First-principles data

We ran DFT-PBE on ordered Ga0.5In0.5P0.5Sb0.5 in No. 25 (-2% biaxial strain in the (001) plane) and found that its lowest optical phonon at the zone centre (negative if imaginary) is 50.26 cm⁻¹.
We ran MACE-MPA-0 (machine-learned potential) on BaHfS2 in No. 160 and found that its lowest optical phonon at the zone centre (negative if imaginary) is 40.43 cm⁻¹.
When LaZn3Si2 in P6/mmm is calculated with PET-MAD-S 1.6 (machine-learned potential), the lowest optical phonon at the zone centre (negative if imaginary) is 67.40 cm⁻¹.
When GeSb2Se2Te2 in No. 44 is calculated with PET-OMAD-S (machine-learned potential), the lowest optical phonon at the zone centre (negative if imaginary) is -75.57 cm⁻¹.
We ran PBE+D3 on Sb2Te3 in R-3m and found that its lowest optical phonon at the zone centre (negative if imaginary) is 50.78 cm⁻¹.
When MgSiO3 in R3c is calculated with rigid-ion Morse (force field), the lowest optical phonon at the zone centre (negative if imaginary) is 200.0 cm⁻¹.
We ran rigid-ion Morse (force field) on Al2MgO4 in No. 74 (+2.4% biaxial strain in the (010) plane, other dimensions held) and found that its lowest optical phonon at the zone centre (negative if imaginary) is 187.5 cm⁻¹.
We ran MACE-MPA-0 (machine-learned potential) on LaO6Sc3 in No. 146 and found that its lowest optical phonon at the zone centre (negative if imaginary) is 111.2 cm⁻¹.
We ran MACE-MPA-0+D3(BJ) (machine-learned potential) on AlGa2O6Sc in No. 146 and found that its lowest optical phonon at the zone centre (negative if imaginary) is 164.8 cm⁻¹.
We ran DFT-PBE on a sheet of MgI2 and found that its lowest optical phonon at the zone centre (negative if imaginary) is 60.90 cm⁻¹.
We ran DFT-PBE on hexagonal InN (+3% uniaxial strain along [0001], other dimensions held) and found that its lowest optical phonon at the zone centre (negative if imaginary) is 84.33 cm⁻¹.
We ran MACE-MPA-0 (machine-learned potential) on rhombohedral LaAlO3 in R-3c (+2.25% uniaxial strain along [11-20]) and found that its lowest optical phonon at the zone centre (negative if imaginary) is 39.49 cm⁻¹.
When ordered Ge0.5Si0.5O2 in No. 216 (at 5 GPa) is calculated with rigid-ion Morse (force field), the lowest optical phonon at the zone centre (negative if imaginary) is -104.3 cm⁻¹.
We ran GFN1-xTB (tight binding) on ordered AlP0.75As0.25 in No. 38 (-2.4% biaxial strain in the (001) plane) and found that its lowest optical phonon at the zone centre (negative if imaginary) is 61.85 cm⁻¹.
We ran DFT-PBEsol on ordered Hf0.5Zr0.5O2 in No. 59 (-2% biaxial strain in the (001) plane) and found that its lowest optical phonon at the zone centre (negative if imaginary) is 53.10 cm⁻¹, its mean electronic relative permittivity is 5.355 and its long-wavelength refractive index (mean over directions) is 2.314.
When cubic Si2Sr (+2.25% biaxial strain in the (001) plane) is calculated with DFT-PBE, the lowest optical phonon at the zone centre (negative if imaginary) is 59.96 cm⁻¹.
We ran PET-OMat-S (machine-learned potential) on AlFeO3 in No. 155 (at 2 GPa) and found that its lowest optical phonon at the zone centre (negative if imaginary) is 197.1 cm⁻¹.
When ordered Ga0.5Al0.5Sb in No. 115 is calculated with DFT-PBEsol, the lowest optical phonon at the zone centre (negative if imaginary) is 55.81 cm⁻¹.
We ran DFT-PBEsol on a sheet of As2Se3 (+1.6% biaxial strain in its plane) and found that its lowest optical phonon at the zone centre (negative if imaginary) is 24.47 cm⁻¹.
We ran DFT-PBEsol on C3Ge5 in No. 215 (+2% uniaxial strain along [001]) and found that its lowest optical phonon at the zone centre (negative if imaginary) is 138.5 cm⁻¹.
We ran SevenNet-0+D3(BJ) (machine-learned potential) on Na3AlSiSe in Ima2 and found that its lowest optical phonon at the zone centre (negative if imaginary) is 66.15 cm⁻¹.
We ran PET-MAD-S 1.6 (machine-learned potential) on AsCHf2Zr in No. 160 and found that its lowest optical phonon at the zone centre (negative if imaginary) is 68.33 cm⁻¹.
We ran PET-OMat-S (machine-learned potential) on C2PbSi in No. 156 and found that its lowest optical phonon at the zone centre (negative if imaginary) is 137.2 cm⁻¹.
We ran SevenNet-l3i5 (machine-learned potential) on 2H delafossite AgAlO2 and found that its lowest optical phonon at the zone centre (negative if imaginary) is 46.71 cm⁻¹.